h-boron nitride (P6₃/mmc, no. 194), Hᵢ-B_N associate, lattice parameters fixed at measured values, defect charge 0, total spin 1/2, approximate point group Cs by PBEsol on HSE06 geometries => net spin on all the B atoms 0.71 electrons, net spin on all the H atoms 0.07 electrons, net spin on all the N atoms 0.22 electrons